Simulation summary

With HSE06 on r2SCAN geometries, we obtain for an O atom (neighbours Ga at 1.86 Å (which has 4 O), Zn at 1.96 Å (4 O), In at 2.10 Å (4 O); 3.12 Å from the defect) at an O vacancy (charge +1; the missing O was bonded to 2 In and 1 Ga; nearest metals Ga at 1.9 Å, In at 2.0 Å, In at 2.5 Å, Ga at 3.3 Å and In at 3.7 Å) in InGaZnO<sub>4</sub> (amorphous, low density, 4.75 g/cm³) (remark: a learned potential made the glass; this form is never the stable one in HSE06) an integrated s spin density within the atom's PAW sphere of 0.006 electrons and a p-orbital spin population in the atom's PAW sphere of 0.055 electrons.
With r²SCAN, we obtain for a twin boundary on the (113) plane of MnP-type NiSi (remark: not checked against measurements) a grain-boundary energy γ<sub>GB</sub> of 0.99 J m⁻² and an excess volume per unit area of 0.18 angstrom.
Calculations on a substitutional Cu atom in the top layer of Ir(111) with rev-vdW-DF2 yield a height of Cu relative to the top atomic plane of the clean surface of 0.09 angstrom, an off-site displacement of Cu of 0.09 angstrom, a Cu–Ir nearest-neighbour distance of 2.75 angstrom, a q<sub>Bader</sub>(Cu) of 0.27 e and a maximum atomic displacement d<sub>max</sub> in the host of 0.03 angstrom.
Calculations on AlHMe2 adsorbed on α-cristobalite SiO2(101) with 2.4 OSiMe3 and 2.4 OH per nm² (coverage 0.61 per nm², intact) with r2SCAN+rVV10 (remark: not checked against measurements; distant slab atoms move, so it may depend on the cell's size; one of several forms of this termination; counts from the monomer, though the vapour can be largely dimers) yield an adsorption energy, negative when adsorption is favourable of -1.15 eV.
Calculations on a Zn atom (bonded to 5 O; 3.35 Å from the defect) at an O vacancy holding one H (charge +1; as H on metal; the missing O was bonded to 2 Ga and 1 Zn; nearest metals Ga at 1.8 Å, Ga at 2.1 Å, Ga at 3.2 Å, Zn at 3.4 Å and Zn at 3.4 Å) in non-crystalline In–Ga–Zn oxide with [In]:[Ga]:[Zn] = 1:1:2 with LAK on r2SCAN geometries (remark: such values missed their lab check; a learned potential made the glass; includes a lasting rearrangement of the glass) yield a ⁶⁷Zn NMR quadrupolar coupling parameter C_Q of -22.1 MHz.
Calculations on the reaction Si(nPr)(OMe)3 → Si(nPr)(OMe)2* + OMe* (opening one of the surface's Si-Si bonds; Si(nPr)(OMe)3 = trimethoxy(propyl)silane) on Si(100)-(2×1):H with one H per dimer atom (1.18 nm² cell, gas at 10 Pa) with transition-state theory on ωB97M-V//r2SCAN+rVV10 (remark: r2SCAN+rVV10 missed its lab check on sticking probabilities; the product can fall back, so it assumes a further step that takes 1 s; with estimated vibrations) yield a log10 of the net turnover frequency in s⁻¹ at 150 °C, neglecting competing reactions of -18.1, a log10 of the net turnover frequency in s⁻¹ at 250 °C, neglecting competing reactions of -17.2, a log10 of the net turnover frequency in s⁻¹ at 350 °C, neglecting competing reactions of -17.2 and a log10 of the net turnover frequency in s⁻¹ at 450 °C, neglecting competing reactions of -17.2.
Calculations on a Mo atom (in F6Mo; bonded to 6 F, and to O of the surface) of reacted MoF6 (turned into F6MoO (with O from the slab, on Al)) on amorphous Al2O3 with 7.2 F per nm² (coverage 0.90 per nm²) with r2SCAN+rVV10 (remark: one small patch, and a learned potential made the glass; the surface is metastable, as it has a lower form; other products may be lower) yield a length of the shortest molybdenum–fluorine bond of 1.84 angstrom, a maximum Mo–F bond length of 2.18 angstrom, a distance from adsorbate Mo to the bonded surface O atom of 1.64 angstrom and a vertical offset Δz from the highest non-H atom of the pre-adsorption surface of 0.0 angstrom.
With r²SCAN, we obtain for the Σ25 (710)/[001] symmetric tilt boundary in a bcc Fe bicrystal (remark: r2SCAN probably overstates its magnetism) a r<sub>max</sub> of interstitial sites (site centre to nearest nucleus) of 2.14 angstrom.
With r2SCAN+rVV10, we obtain for initially bare amorphous HfO2, after replacing 7.5 O per nm² by 2 F each (1.20 nm² cell) (remark: a rebuilt layer, which a real surface needn't reach; one patch of a glass that a learned potential made; the slab may be too thin) a number of broken back bonds per cell of 1.
With ωB97M-V//ωB97X-D3(BJ), we obtain for the appearance of I⁺ from gaseous MnI(CO)2 under electron impact (co-products: Mn(CO)2 + 2 e⁻) (remark: not checked against measurements; includes a large, rough spin-orbit shift) a thermochemical threshold E<sub>th</sub>(0 K) of 13.56 eV.
Calculations on interstitial Mo in zinc-blende BP in F-43m (with the pure elements as reservoirs) with r2SCAN with HSE06 band edges (remark: a lower state may be missing; not checked against measurements) yield a defect formation energy E^f for a mid-gap Fermi level of 6.10 eV and a most stable charge state with the Fermi level at midgap of 0.00 e.
With HSE06 on r2SCAN geometries, we obtain for a Ga atom (bonded to 4 O; 3.04 Å from the defect) at an O vacancy (charge +2; the missing O was bonded to 2 Ga and 2 Zn; nearest metals Ga at 2.2 Å, Ga at 2.4 Å, Zn at 2.5 Å, Zn at 2.7 Å and Ga at 3.0 Å) in amorphous gallium-zinc oxide (5:1 Ga:Zn) (remark: such values missed their lab check; a learned potential made the glass; includes a lasting rearrangement of the glass; the sign means little, as η is near 1) a C_Q (e²qQ/h) of ⁷¹Ga of 15.3 MHz.
Calculations on the reaction Co(iPr-dad)2(g) + 2 SiHCl3(g) → CoSi(s) + SiCl4(g) + 4 CH3CHCH2(g) + 4 HCN(g) + 2 H2(g) + 2 HCl(g) (iPr-dad: 1,4-diisopropyl-1,4-diazabutadiene) with RPBE//rev-vdW-DF2 (remark: this method missed its lab check, putting depositions too far uphill) yield a ΔE<sub>elec</sub> of reaction of 5.76 eV, a Δ<sub>r</sub>G at 200 °C, p<sub>i</sub> = 1 bar for every gas of -2.90 eV, a Δ<sub>r</sub>G at 300 °C, p<sub>i</sub> = 1 bar for every gas of -4.48 eV and a Δ<sub>r</sub>G at 400 °C, p<sub>i</sub> = 1 bar for every gas of -6.05 eV.
With LDA, we obtain for Ca-doped tetragonal (P42/nmc) ZrO<sub>2</sub> with Ca on 3.12% of cation sites and compensating vacancies on 1.56% of O sites (clamped to the polar phase's (111) plane at +3% biaxial strain, in its own lowest orientation, one quasi-random Zr31CaO63 cell) (remark: the same calculation in r2SCAN+rVV10 missed its lab check; the tetragonal cell is distorted, and is tetragonal only on average) an energy referenced to the polar Pca21 film of -8.1 meV per formula unit.
Calculations on the reaction [C4H9O3P]H* + MoO2Cl2 → [C4H9O3P]MoO2Cl* + HCl at a full inhibitor layer of butylphosphonic acid (bound by BuPO3H2 + OH* → PC4H10O3* + H2O; 3.4 per nm²) on amorphous TiO<sub>2</sub> with 4.1 OH/nm² (1.46 nm² cell, gas at 10 Pa) with transition-state theory on ωB97M-V//r2SCAN+rVV10 (remark: not checked against measurements; from a constrained structure, not a true saddle; one patch of a glass that a learned potential made; the products lie above the transition state; with estimated vibrations) yield an Arrhenius activation energy of the reaction from the adsorbed state at 400 °C of 0.49 eV, a common logarithm of the forward reaction rate coefficient (per second, from the adsorbed state) at 400 °C of 9.6 and a log10 of the reactive sticking coefficient at 400 °C of -4.7.
With r2SCAN+rVV10//rev-vdW-DF2, we obtain for H<sub>2</sub> on Mo(110) with 10.7 preadsorbed O atoms per nm² (1.12 nm² cell) (remark: the same calculation in rev-vdW-DF2 missed its lab check on clean surfaces; it may split as it lands; the layer has a lower arrangement that the search missed) a coverage-induced change in adsorption energy from the clean surface (positive if weaker) of 0.13 eV.